Simulation summary

| formula | system | functional | remark | stable charge from the valence band maximum to the conduction band minimum of Si₀.₇₅Ge₀.₂₅ [e] |
|---|---|---|---|---|
| Si dangling bond (backed by two Si and one Ge) with added F near the interface of nitrided SiO2 on Si0.75Ge0.25(110) strained to Si | 0.7 Å from interface 1 on the Si₀.₇₅Ge₀.₂₅ side | DFT (r2SCAN) | one site in one model; shallow levels aren't counted; a lower structure may be missing | 0.00 |